Al1 Cu1 Hg1 Te4 Zn1 (space group #82) was studied in HSE06 with spin-orbit coupling, where its spin–orbit lowering of the HSE06 gap E<sub>g</sub> equals 0.24 eV.
Bi8S3 (space group R-3m) was studied in HSE06 with spin-orbit coupling, where its spin–orbit lowering of the HSE06 gap E<sub>g</sub> equals 0.00 eV.
B5 Ba10 Cu1 N12 (space group #136) was studied in HSE06 with spin-orbit coupling, where its spin–orbit lowering of the HSE06 gap E<sub>g</sub> equals 0.02 eV.
Li12InAl3Sb8 (space group P-4) was studied in HSE06 with spin-orbit coupling, where its spin–orbit lowering of the HSE06 gap E<sub>g</sub> equals 0.21 eV.
Within HSE06 with spin-orbit coupling, AuGaTe2 (space group I-42d) is found to have a spin–orbit lowering of the HSE06 gap E<sub>g</sub> of 0.24 eV.
Within HSE06 with spin-orbit coupling, ordered In<sub>0.125</sub>Al<sub>0.875</sub>Sb (space group #5) is found to have a spin–orbit lowering of the HSE06 gap E<sub>g</sub> of 0.23 eV.
bismuth aluminum sulfide (BiAlS<sub>2</sub>) (space group #13) was studied in HSE06 with spin-orbit coupling, where its spin–orbit lowering of the HSE06 gap E<sub>g</sub> equals 0.00 eV.